Calculated properties

* trigonal CaBe2P2 in P-3m1, #164: r2SCAN volume 16.0 Å³/atom
* rhombohedral TiMo4 in R-3m, #166: r2SCAN bulk modulus 238 GPa
* Sc2RuCu in P4/mmm: r2SCAN net moment 0.00 μB/atom
* Zn3TeO6 in C2/c: r2SCAN net moment 0.00 μB/atom
* rhombohedral Li2BaMg2Ge2 in R-3m, #166: rev-vdW-DF2 energy of formation -0.47 eV/atom
* FeAl2O4 in Fd-3m, (100) surface: r2SCAN surface energy 1.42 J/m2
* gamma-InSe in R3m: r²SCAN+rVV10 density 5.47 g/cm³, energy above competing phases -42 meV/atom, cohesive energy 3.33 eV/atom; vs expt.: density = 5.53 g/cm³ (rhombohedral)
* zinc blende ZnSe in F-43m, #216: G0W0 with the Wannier-Mott model (from r²SCAN) (remark: with the binding by the Wannier-Mott model) calculated optical gap by G0W0 and the Bethe-Salpeter equation 2.72 eV, energy of the lowest direct exciton by G0W0 and the Bethe-Salpeter equation 2.72 eV; vs expt.: band gap = 2.7 eV (p-type)
* tetragonal Y4Ga2O in I4/mmm, #139: r2SCAN net moment 0.00 μB/atom
* orthorhombic Y2TiO5: Boltzmann equation in the hybrid HSE06 share of the lattice thermal conductivity that is tunnelling between modes at 300 K by the Boltzmann equation in HSE06 8.22 %, ratio of the best direction's lattice thermal conductivity to the worst's at 300 K by the Boltzmann equation in HSE06 1.69, lattice thermal conductivity in HSE06 at 300 K in the worst direction 5.78 W/(m K), mean width of the phonons, as a share of their frequency, at 300 K by the Boltzmann equation in HSE06 2.10 %, mean lattice thermal conductivity at 300 K by the Boltzmann equation in HSE06 7.27 W/(m K)
* monoclinic Ag2ZnSiSe3S in Cm, #8, temperature: 900, bands: hse06, doping: 19: Boltzmann transport with scattering in proportion to the density of states (r²SCAN's bands fitted to HSE06's, with spin-orbit coupling) Seebeck coefficient with 10¹⁹ electrons per cm³ at 900 K, with scattering in proportion to the density of states -168 μV/K, Seebeck coefficient with 10¹⁹ holes per cm³ at 900 K, with scattering in proportion to the density of states 455 μV/K
* Sc3AsTe2 in C2/c: r2SCAN bulk modulus 72 GPa
* rhombohedral NaLuO2 in R-3m, #166: HSE06 calculated least direct gap 5.59 eV, calculated band gap with spin-orbit coupling 5.55 eV
* Be2Si2AsP3 in C2: r²SCAN+rVV10 energy of formation -0.41 eV/atom
* BiScSe3 in P21/m: AMSET without the carriers' screening of phonons (r²SCAN's bands fitted to HSE06's, with spin-orbit coupling) mobility of electrons at 600 K by AMSET 14 cm²/(V s), peak power factor with electrons at 600 K by AMSET 3.6 μW/(cm K²), Seebeck coefficient with 10¹⁹ electrons per cm³ at 600 K by AMSET -319 μV/K, peak figure of merit with electrons at 600 K for an assumed lattice 0.19, mobility of electrons at 600 K by AMSET along the second-best axis 18 cm²/(V s), rate at which polar phonons scatter electrons in the pure crystal at 600 K 225.4 per ps
* Ag2SiS3 in P21/c: r²SCAN+rVV10 bulk modulus 47 GPa